Simulation summary

Ta (space group Im-3m)
functional: r2SCAN
Debye temperature from elastic wave velocities: 256.9 K
experiment: Debye temperature 240 K (low-temperature value)

B2 ScAg
functional: PBEsol
Γ-point frequency of the computational cell's topmost phonon branch: 209.3 cm-1
ν<sub>VRH</sub>: 0.342
polycrystalline P-wave velocity: 4.542 km/s
polycrystalline transverse sound velocity: 2.227 km/s
Debye temperature from elastic wave velocities: 277.3 K